Computed values

2H-MoSe2, Mo-site Pt by DD-RSH-CAM -> distance between Pt and its nearest neighbor Se in the +1 charge state 2.42 angstrom, Pt dopant offset from the lattice site at q = +1 0.57 angstrom, distance between Pt and its nearest neighbor Se in the 0 charge state 2.42 angstrom, Pt dopant offset from the lattice site at q = 0 0.63 angstrom, distance between Pt and its nearest neighbor Se in the -1 charge state 2.42 angstrom, Pt dopant offset from the lattice site at q = -1 0.67 angstrom